Calculated properties

## La2FeSnO6 in R-3
PET-OMat-S (machine-learned potential) results
remark: not the ground state; without LO-TO splitting
ω_max(Γ): 586 cm^-1